DFT results

r2SCAN meta-GGA gives ordered Mg₀.₅Zn₀.₅Br₂ [P2/m, No. 10] a net magnetization of 0.00 μ_B/atom.

r2SCAN meta-GGA gives Mg₅FeC₆O₁₈ [P-3, No. 147] a net magnetization of 0.00 μ_B/atom.

r2SCAN+rVV10 gives Cu₂Te [P-3m1, No. 164] a net magnetization of 0.00 μ_B/atom.

optB86b-vdW gives CsSr2As [R-3m] a net magnetization of 0.00 μ_B/atom.

HSE06 hybrid DFT predicts that andalusite (Al₂SiO₅) has a net magnetization of 0.00 μ_B/atom.

r2SCAN meta-GGA gives ZrZn2 [P63/mmc] a net magnetization of 0.38 μ_B/atom. Measurements on ZrZn2 (Fd-3m) find a saturation moment per atom of 0.04 μB (ground state).

r2SCAN meta-GGA predicts that Ti₂PbSrO₆ [Fm-3m, No. 225] has a net magnetization of 0.00 μ_B/atom.

r2SCAN meta-GGA gives TiAl7 [P4/mmm] a net magnetization of 0.00 μ_B/atom.

r2SCAN+rVV10 predicts that BeHfGe [P6₃/mmc, No. 194] has a net magnetization of 0.00 μ_B/atom.

r2SCAN meta-GGA predicts that BC₂P [I-42d, No. 122] has a net magnetization of 0.00 μ_B/atom.

r2SCANh gives InBiO₃ [Pnma, No. 62] a net magnetization of 0.00 μ_B/atom.

r2SCAN meta-GGA predicts that GaTi₂N MAX phase has a net magnetization of 0.00 μ_B/atom.